crystal & space group & case & functional & remark & result \\
\hline
Ga3AlP4 & P-43m & Ge on Ga's site, an ordered alloy, in the growth that favours it most, with chemical potentials relative to the elements of 0 eV for Ge and -1 eV for Ga & r2SCAN with HSE06 band edges & not checked against measurements & formation energy at the VBM for charge state +1 -0.92 eV; formation energy at the VBM for charge state 0 1.19 eV; energy of defect formation with the Fermi level at the gap centre 0.23 eV \\
monoclinic arsenic triselenide & - & iridium-for-arsenic substitution ($\mathrm{Ir_{As}}$), 3-fold Se-coordinated 4e site, d$_{avg}$ = 2.43 Å, growth conditions minimizing the formation energy, μ_Ir = -1.54 eV and μ_As = -0.34 eV with the elemental references set to zero & r2SCAN+rVV10 with HSE06 band edges + a polaron self-interaction correction & a lower state may be missing; not checked against measurements & formation energy at the VBM for charge state +1 2.23 eV \\
cubic InAl$_3$As$_4$ & P-43m, No. 215 & hafnium-for-aluminum substitution ($\mathrm{Hf_{Al}}$), ordered alloy, under the most favorable growth conditions for the defect, Δμ_Hf = -1.52 eV and Δμ_Al = -0.47 eV relative to the elemental phases & r2SCAN with HSE06 band edges & not checked against measurements & formation energy at the VBM for charge state +1 0.70 eV; formation energy at the VBM for charge state -1 4.66 eV; formation energy at the VBM for charge state -2 7.10 eV; energy of defect formation with the Fermi level at the gap centre 1.78 eV \\
α-aluminum fluoride & - & vanadium-for-aluminum substitution, at the chemical-potential limit giving the lowest formation energy, Δμ(V) = -1.14 eV, Δμ(Al) = -3.44 eV (elemental references) & r2SCAN with HSE06 band edges & an unsure finite-size correction; not checked against measurements & formation energy at the VBM for charge state +2 -5.21 eV \\
hexagonal lanthanum oxide & P-3m1, No. 164 & platinum-for-lanthanum substitution ($\mathrm{Pt_{La}}$), at the chemical-potential limit giving the lowest formation energy, Δμ(Pt) = -0.49 eV, Δμ(La) = -7.53 eV (elemental references) & r2SCAN with HSE06 band edges & not checked against measurements & formation energy at the VBM for charge state -1 3.60 eV; formation energy at the VBM for charge state -2 7.45 eV; formation energy at the VBM for charge state -3 10.27 eV; energy of defect formation with the Fermi level at the gap centre 0.96 eV \\
hexagonal germanium dioxide & - & scandium-for-germanium substitution ($\mathrm{Sc_{Ge}}$), at the chemical-potential limit giving the lowest formation energy, Δμ(Sc) = -8.32 eV, Δμ(Ge) = -3.08 eV (elemental references) & r2SCAN with HSE06 band edges & not converged with the cell's size; not checked against measurements & formation energy at the VBM for charge state +3 -0.64 eV; formation energy at the VBM for charge state +2 1.12 eV \\
3R-molybdenum disulfide & R3m, No. 160 & bismuth-for-molybdenum substitution ($\mathrm{Bi_{Mo}}$), at the chemical-potential limit giving the lowest formation energy, Δμ(Bi) = -1.13 eV, Δμ(Mo) = -2.97 eV (elemental references) & r2SCAN+rVV10 with HSE06 band edges & not checked against measurements & formation energy at the VBM for charge state +1 4.97 eV; formation energy at the VBM for charge state 0 4.86 eV; formation energy at the VBM for charge state -1 5.18 eV; formation energy at the VBM for charge state -2 6.36 eV; formation energy at the VBM for charge state -3 7.95 eV; energy of defect formation with the Fermi level at the gap centre 4.46 eV \\
rhombohedral indium gallium zinc oxide & R3m, No. 160 & strontium-for-indium substitution ($\mathrm{Sr_{In}}$), at the chemical-potential limit giving the lowest formation energy, Δμ(Sr) = -5.3 eV, Δμ(In) = -2.98 eV (elemental references) & r2SCAN with HSE06 band edges & not checked against measurements & formation energy at the VBM for charge state +1 2.49 eV \\
triclinic Ge$_4$SeS$_3$ & P-1, No. 2 & gold-for-germanium substitution ($\mathrm{Au_{Ge}}$), ordered alloy, 2i site, 2 S + 1 Se nearest neighbours at a mean 2.48 Å, under the growth conditions most favourable to the defect, Δμ_Au = 0 eV, Δμ_Ge = 0 eV & r2SCAN+rVV10 with HSE06 band edges + a polaron self-interaction correction & not checked against measurements & formation energy at the VBM for charge state 0 1.32 eV \\
cristobalite-like GeSe2 & I-42d & interstitial Pt, in the growth that favours it most, with chemical potentials relative to the elements of -1.09 eV for Pt & r2SCAN+rVV10 with HSE06 band edges & a lower state may be missing; not checked against measurements & formation energy at the VBM for charge state -4 10.30 eV; energy of defect formation with the Fermi level at the gap centre 1.89 eV \\
diamond-cubic Ge & - & substitutional cerium atom, using elemental reference phases for the atomic chemical potentials & HSE06 & an unsure finite-size correction; not converged with the cell's size; a hybrid suits this metal reservoir poorly; not checked against measurements & formation energy at the VBM for charge state +1 0.80 eV; formation energy at the VBM for charge state 0 0.87 eV \\
InAl7N8 & Cm & interstitial K, an ordered alloy, with chemical potentials relative to the elements of -1.32 eV for K & r2SCAN with HSE06 band edges & a lower state may be missing; not checked against measurements & formation energy at the VBM for charge state +1 6.45 eV; energy of defect formation with the Fermi level at the gap centre 8.71 eV \\